* N_O defect in amorphous Ga2O3, charge +1, as N bonded to an O, with O bonded to Ga at 1.92 Å, and N bonded to Ga at 1.89 Å, Ga at 1.92 Å, Ga at 2.08 Å: r2SCAN meta-GGA (remark: a learned potential made the glass) bond length d(O-N) 1.538 Å, largest harmonic vibrational wavenumber with only the defect atoms free to move 781 1/cm, Bader charge of that O -0.82 e, Bader charge of that N -0.98 e
* substitutional nitrogen impurity (N_O) in amorphous In-Ga-Zn-O of composition In:Ga:Zn = 5:1:3, charge +1, as N bonded to an O, with O bonded to In at 2.23 Å, In at 2.27 Å, In at 2.56 Å, and N bonded to In at 2.15 Å, In at 2.16 Å: r2SCAN meta-GGA (remark: a learned potential made the glass; in a larger cell the conduction band may take its electrons) bond length d(O-N) 1.535 Å, largest harmonic vibrational wavenumber with only the defect atoms free to move 662 1/cm, Bader charge of that O -0.89 e, Bader charge of that N -0.79 e
* nitrogen incorporated in place of oxygen in a low-density amorphous InGaZnO4 network (mass density 5.53 g/cm³), charge +1, as N bonded to an O, with O bonded to In at 2.10 Å, Zn at 2.11 Å, and N bonded to Ga at 1.95 Å, Zn at 2.03 Å, In at 2.28 Å: r2SCAN meta-GGA (remark: a learned potential made the glass) bond length d(O-N) 1.533 Å, largest harmonic vibrational wavenumber with only the defect atoms free to move 735 1/cm, Bader charge of that O -0.89 e, Bader charge of that N -0.88 e
* one N atom replacing one O atom in amorphous In-Ga oxide (In:Ga atomic ratio 3:1), charge +1, as N bonded to an O, with O bonded to Ga at 1.95 Å, Ga at 2.16 Å, and N bonded to Ga at 1.94 Å, Ga at 1.99 Å, In at 2.22 Å: r2SCAN meta-GGA (remark: a learned potential made the glass) bond length d(O-N) 1.551 Å, largest harmonic vibrational wavenumber with only the defect atoms free to move 768 1/cm, Bader charge of that O -0.90 e, Bader charge of that N -0.93 e
* N_O defect in amorphous In2O3, charge +1, as N bonded to an O, with O bonded to In at 2.15 Å, In at 2.22 Å, In at 2.36 Å, and N bonded to In at 2.14 Å, In at 2.24 Å, In at 2.37 Å: r2SCAN meta-GGA (remark: a learned potential made the glass) bond length d(O-N) 1.585 Å, largest harmonic vibrational wavenumber with only the defect atoms free to move 731 1/cm, Bader charge of that O -0.94 e, Bader charge of that N -0.92 e
* substitutional nitrogen impurity (N_O) in amorphous In-Ga-Zn-O of composition In:Ga:Zn = 4:2:3, charge +1, as N bonded to an O, with O bonded to Zn at 1.93 Å, Zn at 2.12 Å, and N bonded to Zn at 1.92 Å, In at 2.09 Å, In at 2.29 Å: r2SCAN meta-GGA (remark: a learned potential made the glass) bond length d(O-N) 1.538 Å, largest harmonic vibrational wavenumber with only the defect atoms free to move 752 1/cm, Bader charge of that O -0.86 e, Bader charge of that N -0.90 e
* N on O's site in amorphous In-Ga-Zn oxide (In:Ga:Zn = 2:1:3), charge +1, as N bonded to an O, with O bonded to Zn at 2.03 Å, Zn at 2.05 Å, In at 2.37 Å, and N bonded to Zn at 1.90 Å, Zn at 2.09 Å, In at 2.23 Å: r2SCAN meta-GGA (remark: a learned potential made the glass) bond length d(O-N) 1.547 Å, largest harmonic vibrational wavenumber with only the defect atoms free to move 716 1/cm, Bader charge of that O -0.90 e, Bader charge of that N -0.85 e